## YMgAl2 (space group P4/mmm)
r²SCAN results
ε2 at 0.5 eV excluding the intraband (Drude) term: 26
ε2 at 0.75 eV excluding the intraband (Drude) term: 22
ε2 at 1 eV excluding the intraband (Drude) term: 20
ε2 at 1.25 eV excluding the intraband (Drude) term: 17
ε2 at 1.5 eV excluding the intraband (Drude) term: 19
ε2 at 2 eV excluding the intraband (Drude) term: 28

## Pd3Al (space group I4/mcm)
r²SCAN results
ε2 at 0.5 eV excluding the intraband (Drude) term: 51
ε2 at 0.75 eV excluding the intraband (Drude) term: 42
ε2 at 1 eV excluding the intraband (Drude) term: 27
ε2 at 1.25 eV excluding the intraband (Drude) term: 25
ε2 at 1.5 eV excluding the intraband (Drude) term: 30
ε2 at 2 eV excluding the intraband (Drude) term: 22

## La2MgAlN (space group P4/mmm)
r²SCAN results
ε2 at 0.5 eV excluding the intraband (Drude) term: 42
ε2 at 0.75 eV excluding the intraband (Drude) term: 25
ε2 at 1 eV excluding the intraband (Drude) term: 26
ε2 at 1.25 eV excluding the intraband (Drude) term: 19
ε2 at 1.5 eV excluding the intraband (Drude) term: 18
ε2 at 2 eV excluding the intraband (Drude) term: 19

## Ti5Ir4Ga (space group P4/mmm)
r²SCAN results
ε2 at 3 eV excluding the intraband (Drude) term: 19
ε2 at 5 eV excluding the intraband (Drude) term: 13

## LaPtCuGe2 (space group P4/nmm)
r²SCAN results
ε2 at 0.5 eV excluding the intraband (Drude) term: 49
ε2 at 0.75 eV excluding the intraband (Drude) term: 31
ε2 at 1 eV excluding the intraband (Drude) term: 20
ε2 at 1.25 eV excluding the intraband (Drude) term: 17
ε2 at 1.5 eV excluding the intraband (Drude) term: 16
ε2 at 2 eV excluding the intraband (Drude) term: 14

## La4Sc (space group I4/mmm)
r²SCAN results
ε2 at 3 eV excluding the intraband (Drude) term: 8.9
ε2 at 5 eV excluding the intraband (Drude) term: 3.2

## Fe2Al3 (space group I4/mmm)
r²SCAN results
ε2 at 3 eV excluding the intraband (Drude) term: 13
ε2 at 5 eV excluding the intraband (Drude) term: 15

## Ca2Pd5Zn5 (space group Pmmm)
r²SCAN results
ε2 at 0.5 eV excluding the intraband (Drude) term: 77
ε2 at 0.75 eV excluding the intraband (Drude) term: 50
ε2 at 1 eV excluding the intraband (Drude) term: 39
ε2 at 1.25 eV excluding the intraband (Drude) term: 23
ε2 at 1.5 eV excluding the intraband (Drude) term: 19
ε2 at 2 eV excluding the intraband (Drude) term: 12

## Sr2Pd15Au2 (space group R-3m)
r²SCAN results
ε2 at 0.5 eV excluding the intraband (Drude) term: 87
ε2 at 0.75 eV excluding the intraband (Drude) term: 53
ε2 at 1 eV excluding the intraband (Drude) term: 41
ε2 at 1.25 eV excluding the intraband (Drude) term: 29
ε2 at 1.5 eV excluding the intraband (Drude) term: 22
ε2 at 2 eV excluding the intraband (Drude) term: 15

## Ca2YAl (space group P4mm)
r²SCAN results
ε2 at 0.5 eV excluding the intraband (Drude) term: 74
ε2 at 0.75 eV excluding the intraband (Drude) term: 48
ε2 at 1 eV excluding the intraband (Drude) term: 45
ε2 at 1.25 eV excluding the intraband (Drude) term: 25
ε2 at 1.5 eV excluding the intraband (Drude) term: 18
ε2 at 2 eV excluding the intraband (Drude) term: 11

## AuNb2Se6 (space group C2/m)
r2SCAN+rVV10 results
ε2 at 0.5 eV excluding the intraband (Drude) term: 16
ε2 at 0.75 eV excluding the intraband (Drude) term: 13
ε2 at 1 eV excluding the intraband (Drude) term: 11
ε2 at 1.25 eV excluding the intraband (Drude) term: 7.3
ε2 at 1.5 eV excluding the intraband (Drude) term: 5.9
ε2 at 2 eV excluding the intraband (Drude) term: 9.3

## NbNi6Sb (space group Pmm2)
r²SCAN results
ε2 at 0.5 eV excluding the intraband (Drude) term: 59
ε2 at 0.75 eV excluding the intraband (Drude) term: 51
ε2 at 1 eV excluding the intraband (Drude) term: 38
ε2 at 1.25 eV excluding the intraband (Drude) term: 33
ε2 at 1.5 eV excluding the intraband (Drude) term: 32
ε2 at 2 eV excluding the intraband (Drude) term: 30

## ordered Mg0.5Zn0.5RhGa (space group P-3m1)
r²SCAN results
ε2 at 3 eV excluding the intraband (Drude) term: 9.4
ε2 at 5 eV excluding the intraband (Drude) term: 9.9

## Au2AsTe (space group Cm)
r2SCAN+rVV10 results
ε2 at 0.5 eV excluding the intraband (Drude) term: 25
ε2 at 0.75 eV excluding the intraband (Drude) term: 21
ε2 at 1 eV excluding the intraband (Drude) term: 23
ε2 at 1.25 eV excluding the intraband (Drude) term: 13
ε2 at 1.5 eV excluding the intraband (Drude) term: 12
ε2 at 2 eV excluding the intraband (Drude) term: 12

## NdIr3 (space group R-3m)
r²SCAN results
ε2 at 3 eV excluding the intraband (Drude) term: 19
ε2 at 5 eV excluding the intraband (Drude) term: 8.3

## YZn11Ga (space group C2/m)
r²SCAN results
ε2 at 0.5 eV excluding the intraband (Drude) term: 53
ε2 at 0.75 eV excluding the intraband (Drude) term: 41
ε2 at 1 eV excluding the intraband (Drude) term: 42
ε2 at 1.25 eV excluding the intraband (Drude) term: 40
ε2 at 1.5 eV excluding the intraband (Drude) term: 43
ε2 at 2 eV excluding the intraband (Drude) term: 45

## Ti5VPd4 (space group P4/mmm)
r²SCAN results
ε2 at 0.5 eV excluding the intraband (Drude) term: 123
ε2 at 0.75 eV excluding the intraband (Drude) term: 60
ε2 at 1 eV excluding the intraband (Drude) term: 47
ε2 at 1.25 eV excluding the intraband (Drude) term: 31
ε2 at 1.5 eV excluding the intraband (Drude) term: 24
ε2 at 2 eV excluding the intraband (Drude) term: 16

## MgAg6Al5 (space group Cmmm)
r²SCAN results
ε2 at 3 eV excluding the intraband (Drude) term: 11
ε2 at 5 eV excluding the intraband (Drude) term: 2.7

## Li2AuGe (space group F-43m)
r²SCAN results
ε2 at 0.5 eV excluding the intraband (Drude) term: 13
ε2 at 0.75 eV excluding the intraband (Drude) term: 10
ε2 at 1 eV excluding the intraband (Drude) term: 18
ε2 at 1.25 eV excluding the intraband (Drude) term: 7.3
ε2 at 1.5 eV excluding the intraband (Drude) term: 3.9
ε2 at 2 eV excluding the intraband (Drude) term: 1.8

## Mg3RhAu (space group Cmcm)
r²SCAN results
ε2 at 3 eV excluding the intraband (Drude) term: 12
ε2 at 5 eV excluding the intraband (Drude) term: 3.6

## Mg2AgAu (space group P4/mmm)
r²SCAN results
ε2 at 0.5 eV excluding the intraband (Drude) term: 36
ε2 at 0.75 eV excluding the intraband (Drude) term: 29
ε2 at 1 eV excluding the intraband (Drude) term: 28
ε2 at 1.25 eV excluding the intraband (Drude) term: 31
ε2 at 1.5 eV excluding the intraband (Drude) term: 20
ε2 at 2 eV excluding the intraband (Drude) term: 9.8

## Rh2NiGe (space group Fmmm)
r²SCAN results
ε2 at 0.5 eV excluding the intraband (Drude) term: 64
ε2 at 0.75 eV excluding the intraband (Drude) term: 50
ε2 at 1 eV excluding the intraband (Drude) term: 41
ε2 at 1.25 eV excluding the intraband (Drude) term: 37
ε2 at 1.5 eV excluding the intraband (Drude) term: 34
ε2 at 2 eV excluding the intraband (Drude) term: 29

## Ba2GaGe3 (space group Fmmm)
r²SCAN results
ε2 at 3 eV excluding the intraband (Drude) term: 11
ε2 at 5 eV excluding the intraband (Drude) term: 6.4

## Ti2WCo (space group P4/mmm)
r²SCAN results
ε2 at 3 eV excluding the intraband (Drude) term: 20
ε2 at 5 eV excluding the intraband (Drude) term: 12

## Rh3Zn2Ga (space group P-3m1)
r²SCAN results
ε2 at 0.5 eV excluding the intraband (Drude) term: 24
ε2 at 0.75 eV excluding the intraband (Drude) term: 15
ε2 at 1 eV excluding the intraband (Drude) term: 13
ε2 at 1.25 eV excluding the intraband (Drude) term: 12
ε2 at 1.5 eV excluding the intraband (Drude) term: 12
ε2 at 2 eV excluding the intraband (Drude) term: 14

## LaCu2Sn2 (space group I4/mmm)
r²SCAN results
ε2 at 3 eV excluding the intraband (Drude) term: 14
ε2 at 5 eV excluding the intraband (Drude) term: 9.3

## PdPtZn6 (space group P4/mmm)
r²SCAN results
ε2 at 0.5 eV excluding the intraband (Drude) term: 62
ε2 at 0.75 eV excluding the intraband (Drude) term: 31
ε2 at 1 eV excluding the intraband (Drude) term: 14
ε2 at 1.25 eV excluding the intraband (Drude) term: 6.7
ε2 at 1.5 eV excluding the intraband (Drude) term: 4.6
ε2 at 2 eV excluding the intraband (Drude) term: 7.0

## BaMg2Sn4 (space group Immm)
r²SCAN results
ε2 at 3 eV excluding the intraband (Drude) term: 19
ε2 at 5 eV excluding the intraband (Drude) term: 4.6

## MgRh3In3 (space group R-3m)
r²SCAN results
ε2 at 3 eV excluding the intraband (Drude) term: 6.4
ε2 at 5 eV excluding the intraband (Drude) term: 6.7

## PaRuAsH (space group P4/nmm)
r²SCAN results
ε2 at 3 eV excluding the intraband (Drude) term: 20
ε2 at 5 eV excluding the intraband (Drude) term: 11

## Fe3Sn (space group Pmmn)
r²SCAN results
ε2 at 0.5 eV excluding the intraband (Drude) term: 74
ε2 at 0.75 eV excluding the intraband (Drude) term: 45
ε2 at 1 eV excluding the intraband (Drude) term: 29
ε2 at 1.25 eV excluding the intraband (Drude) term: 21
ε2 at 1.5 eV excluding the intraband (Drude) term: 17
ε2 at 2 eV excluding the intraband (Drude) term: 16

## Sr2YbS3 (space group P-3m1)
r2SCAN+rVV10 results
ε2 at 0.5 eV excluding the intraband (Drude) term: 6.4
ε2 at 0.75 eV excluding the intraband (Drude) term: 3.7
ε2 at 1 eV excluding the intraband (Drude) term: 2.3
ε2 at 1.25 eV excluding the intraband (Drude) term: 1.8
ε2 at 1.5 eV excluding the intraband (Drude) term: 1.5
ε2 at 2 eV excluding the intraband (Drude) term: 1.3